{"compound": "MoSeTe", "space_group": "P-3m1", "system": "neutral Cu interstitial, 24-atom cell", "method": "rSCAN", "theoretical maximum bandgap in the neighbourhood of the Fermi energy [eV]": 0.409, "theoretical E_LUMO − E_HOMO [eV]": 0.000}
{"compound": "ordered MoS₁.₅Te₀.₅", "space_group": "Cm", "method": "r2SCAN+D3(BJ)", "electron band mass [m0]": 0.72}
{"compound": "phenacite-type germanium nitride", "system": "neutral interstitial fluorine atom, N-rich limit, 28-atom supercell", "method": "SevenNet-l3i5 (machine-learned potential)", "formation energy [eV]": -0.60}
{"compound": "TaNb3AsP3", "space_group": "Cm", "method": "PBE", "lowest zone-center optical phonon frequency (negative if imaginary) [cm-1]": 132.6}
{"compound": "SbGaSe₂Te", "space_group": "R3m", "system": "2D sheet, 3-layer stack", "method": "PBEsol+D3", "remark": "doubtful: it includes the strain energy of another functional's geometry", "cleavage energy Ecl [J/m2]": 0.53}
{"compound": "(101) Nb₄CoSi surface", "space_group": "P4/mcc", "system": "slab thickness = 3.9 Å", "method": "AM05", "near-Fermi-level density of states (DOS, window half-width ≈ 0.2 eV) [states/eV per atom]": 1.066}
{"compound": "WS₂ (tungsten disulfide)", "system": "tungsten-site vanadium in a sheet, V doping level: 8.33%", "method": "LDA", "E_vac − EF [eV]": 5.91}
{"compound": "(100) alpha-magnesium hydride surface", "system": "slab thickness = 11.3 Å", "method": "r2SCAN+D3(BJ)", "electron affinity (EA) [eV]": 2.52}